MACE-MPA-0+D3(BJ) (machine-learned potential) predicts that substitutional As on the S site (site 5 of 8) in ordered Mg<sub>0.375</sub>Zn<sub>0.625</sub>S [No. 156] (on 1 of 24 sublattice sites) has a substitution energy of 3.28 eV.
r2SCAN+SOC predicts that Mo substituting for Al in AlB2 [P6/mmm] (1 in 24) (remark: doubtful) has a substitution energy of -1.05 eV.